Calculated properties

We ran r²SCAN+rVV10 on the reaction La-O + H2 → La-H + H-O of one molecule with one La-O bond in La<sub>2</sub>Si<sub>2</sub>O<sub>7</sub> (amorphous) (at one 2.64 Å bond picked as typical, with the attacked La bonded to 8 O, and the leaving O to 1 Si and 3 La at angles of 94°, 98° and 113° to the bond, in the product) (remark: a learned potential made the glass; other bonds change too; the attacked bond doesn't fully break) and found that its attacked-La Bader charge is 2.18 e, its net atomic charge of the leaving O from Bader analysis is -1.52 e, its Bader charge of the molecule's attacking hydrogen is -0.63 e and its net Bader charge on the transferring H is 0.66 e.
We ran rev-vdW-DF2 on the band of the antisymmetric C-H stretch of CH3 bonded to Hf (2 modes per cell) at the reacting site after the step O-H* + HfCp2Me2 → O-Hf(C5H5)2Me* + CH4 on α-cristobalite SiO<sub>2</sub>(101) surface with 4.9 single silanol groups per nm² (1.6 nm² cell) (remark: such values missed their lab check in r2SCAN+rVV10; the product may have lower forms) and found that its intensity-weighted average harmonic wavenumber is 2989 1/cm.
When gaseous BH(tBu)2⁺ (doublet, cation of: bis(tert-butyl)borane) is calculated with ωB97X-D3(BJ), the central atom–ligand distance d(B–H) is 1.188 angstrom, the shortest centre–ligand B–C bond distance is 1.556 angstrom, the maximum B–C distance (central atom to ligand) is 1.795 angstrom, the C–B–C valence angle is 125 °, the minimum C-B-H angle is 106 ° and the widest C–B–H angle is 127 °.
When the ligand transfer F* + Zn(CH3)2 → CH3* + ZnF(CH3), which hands CH3 to a top In atom (originally bonded to 3 O and 3 F) on bixbyite-structure In<sub>2</sub>O<sub>3</sub>(111) fluorinated to 3.4 F per nm² (1.78 nm² cell) is calculated with transition-state theory on HSE06-D3(BJ)//r²SCAN+rVV10 (remark: r2SCAN+rVV10 missed its lab check on barriers; a higher saddle may lie on the way; the barrier may be largely the molecule's release from another site; the products lie above the transition state), the log10 of the rate in s⁻¹ at which a free site reacts over the barrier with the gas at 1 Torr, 150 °C is -2.3, the log10 of the rate in s⁻¹ at which a free site reacts over the barrier with the gas at 1 Torr, 250 °C is -1.7 and the log10 of the rate in s⁻¹ at which a free site reacts over the barrier with the gas at 1 Torr, 350 °C is -1.2.
We ran DFT (r2SCAN) on an O atom (bonded to 2 In and 2 Zn; 2.65 Å from the defect) at an O vacancy with one H 2.2 Å away (charge -1; as H on metal; the missing O was bonded to 2 In and 1 Zn; the metals nearest to the vacant site are In at 1.6 Å, In at 1.8 Å, Zn at 2.3 Å, In at 3.2 Å and In at 3.3 Å) in amorphous indium-zinc oxide (1:1 In:Zn) (remark: not checked against measurements; a learned potential made the glass; the structure isn't a minimum in HSE06; it may ionize in a larger cell; metals trap two of the electrons, and in HSE06 such forms are almost never as stable as charge +1; without the cell's charged background, about 0.2 eV higher per unit of positive charge; with the core hole its sign may differ) and found that its O 1s binding energy shift in the initial-state approximation, relative to the O mean in the pristine film is 0.07 eV and its change in the atom's initial-state O 1s binding energy on introducing the defect is -0.10 eV.
When an In atom (bonded to 6 O at 2.13 to 2.42 Å) in amorphous indium-zinc oxide (1:2 In:Zn) (defect-free, quenched sample 7) is calculated with LAK on r²SCAN geometries (remark: such values missed their lab check, which had only other elements; a learned potential made the glass; the sign means little, as η is near 1), the nuclear quadrupole interaction constant C_Q(¹¹⁵In) is -175 MHz.
We ran ωB97M-V on a saddle from the learned potential OrbMol-v2 on the gas-phase ligand exchange Pt(MeCp)(CH3)3 + GeH4 → PtH(MeCp)(CH3)2 + GeH3CH3 (remark: not checked against measurements; DFT didn't confirm this saddle) and found that its E<sub>el</sub>(TS) − ΣE_el(isolated reactants) for the singlet path is 148.0 kJ mol⁻¹.
When an interstitial N2 molecule in amorphous InGaZnO4 of low density (5.24 g/cm³) is calculated with hybrid DFT (HSE06) (remark: a learned potential made the glass; not checked against measurements; a lower hop is often missed; one hop doesn't show how mobile it is; the sites that gave a value needn't be typical), the standard deviation of the lowest single-hop N<sub>2</sub> migration barrier over void-adjacent sites in charge state 0 is 1.39 eV.